{"formula": "orthorhombic Mg2Pt3In", "sg": "Cmmm", "xc": "r2SCAN meta-GGA", "states at the Fermi level [per eV per atom]": 0.20}
{"formula": "triclinic Ag4MgMo2Te8O24", "sg": "P1", "xc": "r2SCAN+U", "electron mass (along a) [m_e]": 2.7, "electron mass (at 20° from [11−1]) [m_e]": 27, "electron mass (at 11° from [111]) [m_e]": 46}
{"formula": "Fr2InGaI6", "sg": "Fm-3m", "xc": "r2SCAN+rVV10 shifted to the HSE06 gap", "refractive index at long wavelengths": 2.74, "electronic permittivity": 7.50, "refractive index at 589 nm": 1.87, "onset of direct absorption at 1 per μm [eV]": 1.32, "theoretical onset above band gap [eV]": 0.87, "onset of direct absorption at 10 per μm [eV]": 1.32}
{"formula": "orthorhombic Zr2CoAu", "sg": "Amm2", "xc": "r2SCAN meta-GGA", "largest spin moment within a sphere [μB]": 1.25}
{"formula": "C5H5N2NaO4", "sg": "P-1", "xc": "r2SCAN+rVV10", "electron mass within layers [m_e]": 5.6, "electron density of states mass [m_e]": 8.8, "effective density of conduction states at 300 K [per cm³]": 6.6e+20, "distance to the next conduction band [eV]": 0.02, "hole mass [m_e]": 4.7, "hole mass within layers [m_e]": 4.7}
{"formula": "tetragonal ErCoGa5", "sg": "P4/mmm", "xc": "r2SCAN meta-GGA", "volume [Å³ per atom]": 16.6}
{"formula": "orthorhombic Cs2TeOF4", "sg": "Cmcm", "xc": "r2SCAN meta-GGA", "energy above hull [meV/atom]": 0.0, "cohesive energy [eV/atom]": 3.71, "density [g/cm³]": 4.60, "formation energy with spin-orbit coupling [eV/atom]": -2.458}
{"formula": "Li4NiFeO6", "sg": "C2", "xc": "r2SCAN+U", "energy above hull [meV/atom]": 14, "density [g/cm³]": 4.13}
{"formula": "rhombohedral CsRb2Cu3As2", "sg": "R-3m", "xc": "r2SCAN+rVV10", "theoretical least direct gap slope with log volume [eV]": 0.18, "hydrostatic bulk modulus [GPa]": 26.8}
{"formula": "monoclinic Sc6GaTe3S2", "sg": "C2/m", "xc": "r2SCAN meta-GGA", "states at Fermi level with spin-orbit coupling [per eV per atom]": 0.48}
{"formula": "tetragonal LaGdCu2O2Se2", "sg": "P4mm", "xc": "HSE06 hybrid DFT", "theoretical least direct gap [eV]": 2.43}
{"formula": "trigonal RbU(PO4)2", "sg": "P-3m1", "xc": "r2SCAN+U", "electrons per atom (filled shells, Rb 4p)": 6.0, "band centre from the valence band top (filled shells, Rb 4p) [eV]": -8.17, "electrons per atom (filled shells, U 6d)": 1.6, "band centre from the valence band top (filled shells, U 6d) [eV]": -4.43, "electrons per atom (filled shells, U 5f)": 2.5, "band centre from the valence band top (filled shells, U 5f) [eV]": -1.54}